Crystal	Symmetry	Case	Functional	DMFT gap in the paramagnetic phase [eV]	Mass enhancement m*/m from DFT+DMFT	Linear specific-heat coefficient γ (DMFT, per f.u.) [mJ/(mol K²)]	Largest long-lived local moment along one axis in paramagnetic DMFT [Bohr magnetons]	Largest single-axis instantaneous local moment from dynamical mean-field theory [Bohr magnetons]
AlFeMn2Ti2	Cmcm	double counting: fixed, bands: pbesol, kelvin: 600	PBEsol+DMFT at 600 K with a fixed double counting, paramagnetic	0.0	2.48	57.5	1.39	2.46